[PBEsol ΔSCF on r2SCAN+rVV10 geometries] clean AlN(10-10) surface, Cl atom (in Cl2HSi; bonded to Si) of reacted SiHCl3 (split into Cl2HSi (on Al and N) and Cl (on Al)), coverage 1.08 per nm² (remark: not checked against measurements; other products may be lower): Cl 2p3/2 binding energy minus that of Cl bonded to Si in gaseous SiHCl3 = -1.79 eV
[LC-ωPBE-D3(BJ)/SMD//B3LYP-D4 with no outer waters and a literature proton hydration energy] acid dissociation [Zr(C3H3O4)(OH)(H2O)4]²⁺ ⇌ [Zr(C3H2O4)(OH)(H2O)4]⁺ + H⁺ in water, ligand, in any protonation state: malonate (remark: the same calculation in ωB97M-V/SMD missed its lab check; the method's mean absolute error on like measurements is 4.1 log units): −log Ka at 25 °C = -3.3
[transition-state theory on ωB97M-V//r2SCAN+rVV10 with a CCSD(T) cluster correction] amorphous SiO2 with a surface OH concentration of 4.1 × 10¹⁴ cm⁻², etch step (*O)3Si(OH) + HF(g) → (*O)3SiF + H2O(g) (HF replacing OH), at a site where one Si atom starts bonded to O at 1.60, O at 1.63, O at 1.64, O at 1.64 Å, 1.45 nm² cell (remark: r2SCAN+rVV10 missed its lab check on barriers; one patch of a glass that a learned potential made; one site of one small amorphous model; the surface is metastable, as it has a lower form): log10 of the rate coefficient in s⁻¹ for crossing the activation barrier from the adsorbed state, 25 °C = -12.0, log10 of the rate coefficient in s⁻¹ for crossing the activation barrier from the adsorbed state, 250 °C = -1.6, log10 of the rate coefficient in s⁻¹ for crossing the activation barrier from the adsorbed state, 600 °C = 3.9
[LC-ωPBE] SiO2 on a Si(001) substrate (model #2), Si dangling bond (backed by three Si, a model of the Pb1 centre) near the interface, 1.1 Å into the Si from interface 2, total charge 0, reaction: Si• + HF → Si-F + H (remark: one path at one site in one model; an end point may not be fully relaxed; not checked against measurements): reaction energy from isolated reactants to isolated products = 0.41 eV